crystal & system & functional & remark & distance from the attacked S to the leaving S [Å] & distance from the attacked S to the molecule's N [Å] & distance from the molecule's N to the transferred H [Å] & distance from the leaving S to the transferred H [Å] \\
\hline
amorphous GeS2 & reaction S-S + NH3 → S-NH2 + H-S of one molecule with one S-S bond, at one 2.05 Å bond picked for a low transition state and for a low product, with the attacked S bonded to 1 S and 1 Ge, and the leaving S to 1 S and 1 Ge at an angle of 104° to the bond, with the molecule beside it, before it reacts & r²SCAN+rVV10 & a learned potential made the glass; other bonds change too & 2.05 & 3.41 & 1.03 & 2.76 \\